Simulation summary

[r2SCAN] Zr3Zn11 in #71: mass density = 7.44 g cm⁻³, energy above the convex hull of competing phases = 14 meV/atom, energy of cohesion = 2.65 eV per atom, density of states at the Fermi level = 0.48 per eV per atom
[r2SCAN] MnCo2Ga4 in #166: mass density = 8.05 g cm⁻³, energy above the convex hull of competing phases = -7 meV/atom, energy of cohesion = 3.66 eV per atom, density of states at the Fermi level = 0.35 per eV per atom
[r2SCAN] thortveitite-type scandium pyrogermanate: mass density = 4.20 g cm⁻³, energy of cohesion = 6.01 eV per atom
[r2SCAN] Ba2TaO4 in I4/mmm: mass density = 7.70 g cm⁻³, energy of cohesion = 6.39 eV per atom, density of states at the Fermi level = 0.29 per eV per atom
[r2SCAN] HfTiN in #65: mass density = 9.64 g cm⁻³, energy above the convex hull of competing phases = 19 meV/atom, energy of cohesion = 6.67 eV per atom, density of states at the Fermi level = 0.42 per eV per atom
[PBEsol] BaMo6S8 Chevrel phase: mass density = 5.71 g cm⁻³, energy above the convex hull of competing phases = 2 meV/atom, density of states at the Fermi level = 0.66 per eV per atom
[r2SCAN] Nb3N2 in #71: mass density = 8.24 g cm⁻³, energy above the convex hull of competing phases = 96 meV/atom, energy of cohesion = 6.85 eV per atom, density of states at the Fermi level = 0.54 per eV per atom
[r2SCAN] ScNbSi in #129: mass density = 4.93 g cm⁻³, energy above the convex hull of competing phases = 0 meV/atom, energy of cohesion = 5.74 eV per atom, density of states at the Fermi level = 0.47 per eV per atom
[r2SCAN] SrCu3Ru4O12 in Im-3: mass density = 7.04 g cm⁻³, energy above the convex hull of competing phases = 0 meV/atom, energy of cohesion = 4.90 eV per atom, density of states at the Fermi level = 0.31 per eV per atom
[r²SCAN+rVV10] Hg2CdTe2S in #36: mass density = 7.10 g cm⁻³, energy above the convex hull of competing phases = 56 meV/atom, energy of cohesion = 2.13 eV per atom
[r²SCAN+rVV10] Ga2GeTe in I-42d: mass density = 5.39 g cm⁻³, energy above the convex hull of competing phases = -15 meV/atom, energy of cohesion = 3.38 eV per atom
[PBEsol] magnesiochromite (magnesium chromite): mass density = 4.48 g cm⁻³, energy above the convex hull of competing phases = -14 meV/atom; vs lab value: density = 4.39 g/cm³ (magnesiochromite (spinel))
[r2SCAN] Sr2PtB10 in #55: mass density = 5.55 g cm⁻³, energy above the convex hull of competing phases = 57 meV/atom, energy of cohesion = 5.96 eV per atom, density of states at the Fermi level = 0.04 per eV per atom
[r2SCAN] Ti3NbC2 in #166: mass density = 5.36 g cm⁻³, energy above the convex hull of competing phases = 79 meV/atom, energy of cohesion = 6.63 eV per atom, density of states at the Fermi level = 0.74 per eV per atom
[r2SCAN] La2Ru in #62: mass density = 7.51 g cm⁻³, energy above the convex hull of competing phases = -31 meV/atom, energy of cohesion = 5.04 eV per atom, density of states at the Fermi level = 0.61 per eV per atom
[r²SCAN+rVV10] K3Au3Bi2 in R-3m: mass density = 7.77 g cm⁻³, energy of cohesion = 2.82 eV per atom
[r²SCAN+U] MnB2O4 in P21/c: mass density = 4.00 g cm⁻³, energy above the convex hull of competing phases = 20 meV/atom
[PBEsol] gamma-Nb4N3: mass density = 8.41 g cm⁻³, energy above the convex hull of competing phases = 48 meV/atom, density of states at the Fermi level = 0.40 per eV per atom; vs lab value: NbN0.75 (alloy, tetragonal, I4/mmm): density = 8.32 g/cm³ (300 K, 42.9 at.% N)
[r2SCAN] MnPdAs in #62: mass density = 8.16 g cm⁻³, energy above the convex hull of competing phases = 30 meV/atom, energy of cohesion = 3.83 eV per atom, density of states at the Fermi level = 0.25 per eV per atom
[r²SCAN+U] MnPdO4 in #14: mass density = 6.33 g cm⁻³, energy above the convex hull of competing phases = 22 meV/atom
[r2SCAN] OsSn in #198: mass density = 14.74 g cm⁻³, energy above the convex hull of competing phases = 457 meV/atom, energy of cohesion = 5.23 eV per atom
[r²SCAN+rVV10] AgPS3 in C2/m: mass density = 3.72 g cm⁻³, energy above the convex hull of competing phases = -1 meV/atom, energy of cohesion = 3.43 eV per atom
[r2SCAN] lithium hexafluoroplumbate in #162: mass density = 5.51 g cm⁻³, energy above the convex hull of competing phases = -69 meV/atom, energy of cohesion = 3.89 eV per atom
[SCAN] NaCl-type strontia: mass density = 5.06 g cm⁻³; vs lab value: density = 5.1 g/cm³ (cubic, 298 K)
[r2SCAN] HfCo in #221: mass density = 12.46 g cm⁻³, energy above the convex hull of competing phases = 68 meV/atom, energy of cohesion = 5.89 eV per atom, density of states at the Fermi level = 0.49 per eV per atom
[rev-vdW-DF2] Sc2PbS in #194: mass density = 6.49 g cm⁻³, energy above the convex hull of competing phases = 5 meV/atom, density of states at the Fermi level = 0.60 per eV per atom
[r²SCAN+rVV10] GeSe in Cmcm: mass density = 4.79 g cm⁻³, energy above the convex hull of competing phases = 30 meV/atom, energy of cohesion = 3.59 eV per atom, density of states at the Fermi level = 0.07 per eV per atom; vs lab value: GeSe (Pnma): density = 5.6 g/cm³, cohesive energy = 642 kJ/mol (heats of formation)
[r2SCAN] BaTaO3 in #194: mass density = 8.36 g cm⁻³, energy above the convex hull of competing phases = 124 meV/atom, energy of cohesion = 6.76 eV per atom, density of states at the Fermi level = 0.07 per eV per atom
[r²SCAN+rVV10] Ag3AsSe4 in Pmn21: mass density = 6.03 g cm⁻³, energy above the convex hull of competing phases = 39 meV/atom, energy of cohesion = 3.01 eV per atom
[r2SCAN] BaAl2Ge2 in #164: mass density = 4.50 g cm⁻³, energy above the convex hull of competing phases = 17 meV/atom, energy of cohesion = 3.87 eV per atom, density of states at the Fermi level = 0.07 per eV per atom
[PBEsol] MgB4 in Pnma: mass density = 2.54 g cm⁻³, energy above the convex hull of competing phases = -2 meV/atom; vs lab value: density = 2.495 g/cm³ (pycnometry)
[r2SCAN] Ca4Al6O13 in I-43m: mass density = 2.59 g cm⁻³, energy above the convex hull of competing phases = 38 meV/atom, energy of cohesion = 6.19 eV per atom; vs lab value: density = 2.5 g/cm³ (sodalite type, single crystal, directly measured density)